DFT results

[r2SCAN+SOC] V2CSn (space group R-3m): formation energy per atom = -0.39 eV per atom
[DFT (PBEsol)] La2PdCu (space group Amm2): incompressibility = 61 GPa
[PET-OMAD-S (machine-learned potential)] ε-InAu3, at 6 GPa: lowest ω_opt(Γ) (< 0 if imaginary) = 57.89 cm-1
[mBEEF] AlScB4 (space group P6/mmm), 2 + 2 superlattice: density of electronic states g(E) within roughly 0.4 eV on either side of the Fermi level = 0.176 states/eV per atom
[BLYP] SnAlGa4Ni6 (space group I4/mmm) (remark: doubtful: it includes the strain energy of another functional's geometry): formation energy per atom = -0.13 eV per atom
[r2SCAN meta-GGA] Sr3BaS4 (space group P4/mmm), at 2 GPa: mean atomic volume = 28.0 A^3/atom
[BLYP+D3(BJ)+SOC] AgCdIrH6 (space group F-43m), on the lattice of NaCdIrH6 (remark: without LO-TO splitting): ω_max(Γ) = 2078 cm-1
[DFT-LDA] Au4PdSr (space group F-43m) (remark: doubtful: it includes the strain energy of another functional's geometry): formation energy per atom = -0.37 eV per atom
[BLYP] Ni5GeAl (space group P4/mmm): mean atomic volume = 13.1 A^3/atom
[HSE06 hybrid DFT] InRu2Y3 (space group P4/mmm), +1% biaxial strain in the (110) plane: lowest ω_opt(Γ) (< 0 if imaginary) = 66.23 cm-1
[PET-OMAD-S (machine-learned potential)] AuO (space group I41/a): mean phonon thermal conductivity κ_ph at a temperature of 300 K = 6.035 W m-1 K-1, κ_L (⊥ c, 300 K) = 5.584 W m-1 K-1, c-axis lattice thermal conductivity at 300 K = 6.939 W m-1 K-1, isotropic average of the lattice thermal conductivity tensor at 300 K in the absence of isotopic disorder = 6.043 W m-1 K-1
[MACE-MPA-0 (machine-learned potential)] epsilon-dititanium nitride (space group P42/mnm), -3% biaxial strain in the (110) plane (remark: without LO-TO splitting): ω_max(Γ) = 644 cm-1
[HSE06 hybrid DFT] Au3Rh (space group Pm-3m): density of electronic states g(E) within roughly 0.4 eV on either side of the Fermi level = 0.614 states/eV per atom
[HLE16] Ag3K2RbSb2 (space group R-3m): average ε_∞ = 5.758, isotropically averaged refractive index n(λ → ∞) = 2.400
[r2SCAN+D3(BJ)] Ag2TeCl6 (space group R-3): lowest ω_opt(Γ) (< 0 if imaginary) = 21.15 cm-1
[PET-OMAD-S (machine-learned potential)] SnGa2MgN4 (space group I-42m): shear modulus (VRH average) = 76.21 GPa, Young's modulus (Voigt–Reuss–Hill average) = 195.8 GPa, elastic stiffness constant C11 = 208.2 GPa, elastic stiffness constant C12 = 120.6 GPa, elastic stiffness constant C13 = 121.5 GPa, elastic stiffness constant C33 = 219.4 GPa
[r2SCAN meta-GGA] Zn2HgCd3Te6 (space group P3m1), at 1 GPa (remark: without LO-TO splitting): ω_max(Γ) = 192 cm-1
[DFT (PBEsol)] Cu2BaGeSe4 (space group I222), -0.75% biaxial strain in the (001) plane (remark: without LO-TO splitting): ω_max(Γ) = 281 cm-1
[PET-OMat-S (machine-learned potential)] Co4CuNb (space group F-43m): formation energy per atom = -0.04 eV per atom
[r2SCAN meta-GGA] NiPd (space group Pm-3m) (remark: without LO-TO splitting): ω_max(Γ) = 211 cm-1
[r2SCAN meta-GGA] TaInTe4 (space group P2/c): mean first-shell distance at the Te site = 2.827 Å
[r2SCAN+D3(BJ)-ATM] TiSrSi2O7 (space group Cmcm): static relative permittivity = 9.4
[DFT-LDA] potassium pentafluoroaluminate (K2AlF5) (space group P4/mmm): formation energy per atom = -3.46 eV per atom
[DFT (PBEsol)] Ca2Cu2AsSb (space group P-6m2) (remark: without LO-TO splitting): ω_max(Γ) = 243 cm-1